Computed values

According to Eliashberg theory (on r²SCAN's linear response, with PBEsol's spin-orbit correction), orthorhombic Sb₂Sc₃Se (Immm) has a r2SCAN electronic specific heat coefficient γ, including any spin-orbit correction of 6.28 mJ/(mol K²), a r2SCAN superconducting critical temperature from the anisotropic Eliashberg equations with any spin–orbit coupling (SOC) correction applied of 0.0 K, an electron-phonon coupling parameter λel-ph of 0.24, a r2SCAN superconducting transition temperature from isotropic Eliashberg theory including any spin-orbit correction of 0.0 K, a λ⟨ω²⟩ (r2SCAN, with any SOC correction) of 100 meV² and a logarithmic average phonon frequency ω_log in r2SCAN, including any spin-orbit correction of 18.2 meV.